{"formula": "MgCu2(110)/AgAlTe2(101) Schottky contact", "xc": "r²SCAN+rVV10 with HSE06 band edges", "remark": "this method failed a lab check: a barrier's change between two metals on one substrate", "electron barrier [eV]": 0.86, "hole barrier [eV]": 1.11}